Formula & System & Method & Remark & Result \\
\hline
otherwise H-covered Si(001)-2×1 & band of the antisymmetric Si-H stretch of SiH3 bonded to Ge (2 modes per cell) at the reacting site after the step Si2H6(g) → SiH3* + SiH3* (at neighbouring atoms of two dimers in one row (bare Si and bare Ge)), 2.4 nm² cell & rev-vdW-DF2 & the product may have lower forms & intensity-weighted ⟨ν̃_harm⟩ 2149 1/cm \\
α-cristobalite SiO2(101) with a single-silanol density of 4.9 nm⁻² & gain peak (mostly the antisymmetric Si-O stretch of O bonded to two Si) in the infrared difference spectrum (after less before, reacting groups only, field normal to the surface, 20 cm-1 line width) of the step O-H* + Si(nPr)(OMe)3 → O-Si(nPr)(OMe)2* + MeOH, 1.6 nm² surface cell & r²SCAN+rVV10 & such values missed their lab check in r2SCAN+rVV10; the product may have lower forms & ω_harm 1149 1/cm \\